Calculated properties

| Crystal | Space group | Case | Method | Result | experiment |
|---|---|---|---|---|---|
| Lu2Fe3Si4 | Cmcm | double counting: fixed, bands: pbesol, kelvin: 600 | PBEsol+DMFT at 600 K with a fixed double counting, paramagnetic | paramagnet's gap by DMFT 0.0 eV; mass enhancement by DMFT 2.39; electronic heat capacity coefficient γ by DMFT, per formula unit 58.2 mJ/(mol K²); paramagnet's largest lasting local moment along one axis by DMFT 1.20 μB; largest instantaneous local moment along one axis by DMFT 2.03 μB | - |
| AgNaF4 | Pnna | - | r²SCAN | density 3.97 g/cm³; energy above competing phases 98 meV/atom; cohesive energy 3.04 eV/atom | AgNaF4 (KBrF4 type, I4/mcm): density 4.23 g/cm³ (powder, X-ray density) |